First-principles data

## GaIn3Pt4Ba2 [P-4m2, tetragonal]
TM results
calculated band gap: 0.00 eV

## AgScCa2S4 [P2/m, monoclinic], ε_[100] = +1.2%, uniaxial
DFT (PBEsol) results
remark: doubtful
mean electron mass: 0.54 m_e